Simulation summary

Task: estimate the transition-state theory on rev-vdW-DF2//r2SCAN+rVV10 (no better than guessing on published processes) result for the initial uptake of MoCl5 after the inhibitor 1,2,4-triazole (100 Pa; a full layer wherever it stays) on clean W(110) vs. a-Si3N4, σ(NH2) = 4.3 nm⁻², σ(NH) = 4.3 nm⁻² (at 10 Pa precursor) (remark: this method missed its lab check on sticking probabilities; first steps on ideal surfaces, not a film's selectivity; one patch of a glass that a learned potential made; the limits are for a further step that takes 1 s or no time; the slab has a lower form; this approach missed its lab check on selectivity; uptake on Si3N4 may be too high; uptake on W(110) may be too high).
Answer: lower limit of log10 of the uptake rate on W(110) over that on Si3N4 (550 °C) 12.6 and upper limit of log10 of the uptake rate on W(110) over that on Si3N4 (550 °C) 16.0